Simulation summary

compound	space group	system	theory	remark	result
V4AuAsN2	P-6m2	-	HSE06	doubtful: it includes the strain energy of another functional's geometry	E_form -0.72 eV per atom
HfNbN2	Pbcm	-	GGA-PBEsol	-	DOS within ~0.4 eV of E_F 0.308 states/eV per atom; Hill shear modulus 177.6 GPa; aggregate Young's modulus Y (VRH) 446.3 GPa; Poisson's ratio (Hill) 0.256; longitudinal sound velocity v_l (polycrystalline) 6.900 km s⁻¹; polycrystalline transverse sound velocity 3.949 km s⁻¹
TiNb2Mo(110) surface	Fm-3m	11.3 Å slab	optB88-vdW	doubtful	DOS within ~0.2 eV of E_F 1.461 states/eV per atom
Sr3Al2MoO9	P-3m1	substitutional N on the O site (N_O) (next to 1 Al and 1 Mo), 3.7% N substitution	GGA-PBEsol	doubtful: the moment doesn't fit the electron count, so bands are partly filled on this k-mesh	total magnetic moment per cell 0.855 μB; maximum local spin moment 0.080 μB